Within r²SCAN, Hg7In5 (space group C2/m) is found to have a density of 10.45 g/cc, an energy above the convex hull of competing phases of 8 meV/atom, an E_coh per atom of 1.27 eV atom⁻¹ and a density of states at the Fermi level of 0.41 per eV per atom.
MoNb₃ (space group Pm-3n, no. 223) was studied in r²SCAN, where its density equals 8.79 g/cc, its energy above the convex hull of competing phases equals 137 meV/atom, its E_coh per atom equals 6.17 eV atom⁻¹ and its density of states at the Fermi level equals 1.28 per eV per atom.
Within r²SCAN, As₇Ge₄InRb₂ (space group Cm, no. 8) is found to have a density of 4.58 g/cc and an E_coh per atom of 3.13 eV atom⁻¹.
PbO (space group P4/nmm) was studied in r²SCAN, where its density equals 8.74 g/cc, its energy above the convex hull of competing phases equals -196 meV/atom and its E_coh per atom equals 4.08 eV atom⁻¹. Experimentally, it has a density of 9.36 g/cm³ (litharge) and a cohesive energy of 3.4214 eV per atom (red, 0 K).